Calculated properties

formula & space group & functional & result \\
\hline
AlPO4 & C2 & r²SCAN & avg. Bader vol. (Al) 3.5 Å³; avg. Bader vol. (P) 2.7 Å³; avg. Bader vol. (O) 18.9 Å³ \\
BaAu3Ga & I4mm & r²SCAN & avg. Bader vol. (Ba) 25.3 Å³; avg. Bader vol. (Au) 25.8 Å³; avg. Bader vol. (Ga) 15.2 Å³ \\
trigonal Cr$_3$SeBr$_7$ & P3m1 & r2SCAN+U+rVV10 & avg. Bader vol. (Cr) 10.3 Å³; avg. Bader vol. (Se) 29.4 Å³; avg. Bader vol. (Br) 31.3 Å³ \\
triclinic CuPtF$_6$ & P-1 & r²SCAN & avg. Bader vol. (Cu) 8.6 Å³; avg. Bader vol. (Pt) 12.2 Å³; avg. Bader vol. (F) 12.7 Å³ \\
tetragonal Mg$_2$TiAl$_5$ & I4/mmm & r²SCAN & avg. Bader vol. (Mg) 6.6 Å³; avg. Bader vol. (Ti) 12.4 Å³; avg. Bader vol. (Al) 22.1 Å³ \\
YMg2Pd9 & R-3m & r²SCAN & avg. Bader vol. (Y) 15.7 Å³; avg. Bader vol. (Mg) 6.7 Å³; avg. Bader vol. (Pd) 19.8 Å³ \\
tetragonal SrNi$_4$Si$_4$ & P4$_2$/nmc & r²SCAN & avg. Bader vol. (Sr) 16.1 Å³; avg. Bader vol. (Ni) 13.4 Å³; avg. Bader vol. (Si) 14.2 Å³ \\
orthorhombic Ag$_2$Au$_7$Ga$_2$ & Immm & r²SCAN & avg. Bader vol. (Ag) 15.8 Å³; avg. Bader vol. (Au) 19.8 Å³; avg. Bader vol. (Ga) 12.2 Å³ \\
Sr5Ag4Zn & P4/mmm & r²SCAN & avg. Bader vol. (Sr) 21.6 Å³; avg. Bader vol. (Ag) 37.7 Å³; avg. Bader vol. (Zn) 36.5 Å³ \\
monoclinic Na$_2$Mo$_2$O$_5$(SeO$_3$)$_2$ & C2/c & r²SCAN & avg. Bader vol. (Na) 8.8 Å³; avg. Bader vol. (Mo) 9.1 Å³; avg. Bader vol. (Se) 14.6 Å³; avg. Bader vol. (O) 14.9 Å³ \\
C9H9NNaO7PS & P-1 & r2SCAN+rVV10 & avg. Bader vol. (S) 26.8 Å³ \\
rhombohedral Tl$_2$BaCaI$_6$ & R3 & r2SCAN+rVV10 & avg. Bader vol. (Tl) 34.7 Å³; avg. Bader vol. (Ba) 29.6 Å³; avg. Bader vol. (Ca) 14.8 Å³; avg. Bader vol. (I) 55.8 Å³ \\
orthorhombic sodium plumbite & Pbcn & r²SCAN & avg. Bader vol. (Na) 9.0 Å³; avg. Bader vol. (Pb) 31.8 Å³; avg. Bader vol. (O) 18.2 Å³ \\
monoclinic Sr$_2$PtAg & P2$_1$/m & r²SCAN & avg. Bader vol. (Sr) 21.1 Å³; avg. Bader vol. (Pt) 38.2 Å³; avg. Bader vol. (Ag) 33.8 Å³ \\
tetragonal ZrTi$_2$In & P4/mmm & r²SCAN & avg. Bader vol. (Zr) 19.5 Å³; avg. Bader vol. (Ti) 15.8 Å³; avg. Bader vol. (In) 28.2 Å³ \\
monoclinic Sr$_6$Ni$_2$RuO$_{12}$ & C2/m & r2SCAN+U & avg. Bader vol. (Sr) 16.1 Å³; avg. Bader vol. (Ni) 7.2 Å³; avg. Bader vol. (Ru) 9.2 Å³; avg. Bader vol. (O) 13.1 Å³ \\
triclinic C$_{11}$H$_{10}$N$_2$O$_3$ & P-1 & r2SCAN+rVV10 & avg. Bader vol. (C) 9.5 Å³; avg. Bader vol. (H) 6.0 Å³; avg. Bader vol. (O) 16.6 Å³; avg. Bader vol. (N) 11.9 Å³ \\
monoclinic Mn$_2$TiSe$_6$ & C2/m & r2SCAN+rVV10 & avg. Bader vol. (Mn) 10.1 Å³; avg. Bader vol. (Ti) 9.5 Å³; avg. Bader vol. (Se) 27.9 Å³ \\
Rb4Y3PaSe8 & R-3m & r2SCAN+rVV10 & avg. Bader vol. (Rb) 28.1 Å³; avg. Bader vol. (Y) 15.7 Å³; avg. Bader vol. (Pa) 22.5 Å³; avg. Bader vol. (Se) 38.1 Å³ \\
trigonal ZnCm$_6$Si$_2$S$_{14}$ & P3 & r²SCAN & avg. Bader vol. (Zn) 11.1 Å³; average Bader volume of Cm 19.2 Å³; avg. Bader vol. (Si) 5.3 Å³; avg. Bader vol. (S) 25.9 Å³ \\
B2 YTl & - & r²SCAN & avg. Bader vol. (Y) 18.5 Å³; avg. Bader vol. (Tl) 35.5 Å³ \\
cubic MgMnNiRh & F-43m & r²SCAN & avg. Bader vol. (Mg) 5.0 Å³; avg. Bader vol. (Mn) 11.9 Å³; avg. Bader vol. (Ni) 15.9 Å³; avg. Bader vol. (Rh) 21.6 Å³ \\
Ni2IrSn4 & R-3m & r²SCAN & avg. Bader vol. (Ir) 22.3 Å³; avg. Bader vol. (Ni) 14.5 Å³; avg. Bader vol. (Sn) 20.4 Å³ \\
orthorhombic BaMg$_4$Al & Pmma & r²SCAN & avg. Bader vol. (Ba) 32.9 Å³; avg. Bader vol. (Mg) 19.1 Å³; avg. Bader vol. (Al) 58.8 Å³ \\
tetragonal ScNiB$_4$ & I4/mmm & r²SCAN & avg. Bader vol. (Sc) 10.2 Å³; avg. Bader vol. (Ni) 11.2 Å³; avg. Bader vol. (B) 8.7 Å³ \\
La3Zn4Ga2 & C2/m & r²SCAN & avg. Bader vol. (La) 23.9 Å³; avg. Bader vol. (Zn) 21.7 Å³; avg. Bader vol. (Ga) 25.5 Å³ \\
monoclinic Sr$_3$Zn$_4$In$_2$ & C2/m & r²SCAN & avg. Bader vol. (Sr) 20.7 Å³; avg. Bader vol. (Zn) 26.7 Å³; avg. Bader vol. (In) 34.0 Å³ \\
tetragonal Zr$_5$SnGe$_2$ & I4/mcm & r²SCAN & avg. Bader vol. (Zr) 17.7 Å³; avg. Bader vol. (Sn) 31.0 Å³; avg. Bader vol. (Ge) 23.4 Å³ \\
monoclinic La$_2$Au$_2$Zn & C2/m & r²SCAN & avg. Bader vol. (La) 23.9 Å³; avg. Bader vol. (Au) 29.7 Å³; avg. Bader vol. (Zn) 17.6 Å³ \\
tetragonal Pu$_2$TcAu & P4/mmm & r²SCAN & avg. Bader vol. (Pu) 20.5 Å³; avg. Bader vol. (Tc) 20.4 Å³; avg. Bader vol. (Au) 24.5 Å³ \\
tetragonal Sc$_4$PtAg$_3$ & P4/mmm & r²SCAN & avg. Bader vol. (Sc) 11.6 Å³; avg. Bader vol. (Pt) 27.5 Å³; avg. Bader vol. (Ag) 27.0 Å³ \\
Ti4PdBi2 & I4/mcm & r²SCAN & avg. Bader vol. (Ti) 13.0 Å³; avg. Bader vol. (Pd) 22.1 Å³; avg. Bader vol. (Bi) 34.8 Å³ \\